Simulation summary

When the complex formed by an O vacancy and Ti substituting for Hf in hafnium(IV) oxide (space group Pca21, no. 29) (charge -2, spin 1, on the O site with 4 Hf at a mean 2.18 Å, about C1 symmetry, nucleus: Hf with 6 O at 2.03 to 2.23 Å, 3.72 Å from the atom with the most spin) is calculated with DD-PBE0 on HSE06 geometries (remark: the electron may be partly the host's own), the net spin on the atom (in its Voronoi cell) is 0.021 electrons.
When the complex formed by Mg substituting for Si and B substituting for Si in 4H-carborundum (4H polytype, charge +1, spin 1, on the quasi-cubic site of Si and the quasi-cubic site of Si, about C1 symmetry, nucleus: Si with 4 C at 1.87 to 1.90 Å, 1.87 Å from the atom with the most spin) is calculated with PBEsol on HSE06 geometries, the net spin on the atom (in its Voronoi cell) is 0.012 electrons.